BiZrGe2O8 (space group I-4m2); r2SCAN meta-GGA (remark: metallic, and in good metals electrons carry most of the heat); bulk over shear modulus 2.46; longitudinal sound speed 6.54 km/s; transverse sound speed 3.36 km/s; mean sound speed 3.76 km/s; Debye temperature 483 K; minimum lattice thermal conductivity 1.4 W/(m K)